First-principles data

crystal & symmetry & method & result \\
\hline
orthorhombic YAgAl & Pnma & PBEsol & DOS near EF (about ±0.4 eV) 0.645 states/eV per atom; polycrystalline shear modulus in the Voigt-Reuss-Hill approximation 43.57 GPa; aggregate Young's modulus Y (VRH) 111.6 GPa; total-energy difference E − E_Imm2 10.10 meV per atom; VRH Poisson's ratio 0.281; longitudinal wave velocity of the polycrystalline aggregate 4.900 km/s \\
Sn7Ge5 & Cm & r²SCAN+rVV10 & DOS near EF (about ±0.4 eV) 0.369 states/eV per atom \\
tetragonal Ag₂PdAuSn₂ & P4/nmm & HSE06 & DOS near EF (about ±0.4 eV) 0.274 states/eV per atom \\
orthorhombic Hf₃Pt₄Ge₄ & Immm & vdW-DF3-opt1 & DOS near EF (about ±0.4 eV) 0.327 states/eV per atom \\